Simulation summary

- trigonal Nb2N in P-31m: r2SCAN bulk modulus K 270 GPa